DFT results

α-cristobalite SiO2(101) with 4.9 single silanols per nm², band of the torsion of OH bonded to Hf (one mode per cell) at the reacting site before the step Hf-O-H* + SiMe3(NMe2) → Hf-O-SiMe3* + HNMe2 (earlier: HfCl4 binds at O-H and loses Cl as HCl, then H2O replaces the grafted group's Cl with OH, releasing HCl (three times)), 1.6 nm² cell / rev-vdW-DF2 (remark: such values missed their lab check in r2SCAN+rVV10; less sure, as it couples to atoms that were held) / harmonic wavenumber 439 cm-1